hexagonal Ho(0001)/hexagonal GaN(0001)A stack, coincidence cell 2 | r2SCAN+rVV10 (remark: this method failed a lab check: work of separation) | work of interfacial separation 3.91 J/m²
monoclinic Al2O3(100)/hexagonal CuAlO2(10-10) heterostructure | r2SCAN+rVV10 with HSE06 band edges | valence band offset ΔEv (positive if lower in CuAlO2) -1.78 eV | conduction band offset ΔEc (positive if lower in CuAlO2) 1.35 eV
monoclinic NdS2(100)/cubic Si(100) stack | r2SCAN+rVV10 | shortest interatomic distance across the interface 2.26 Å
film of orthorhombic CoB(210) on orthorhombic MoO3(100) | r2SCAN+rVV10 with HSE06 band edges (remark: this method failed a lab check: a barrier's change between two metals on one substrate) | ΦBn 0.261 eV | ΦBp 2.94 eV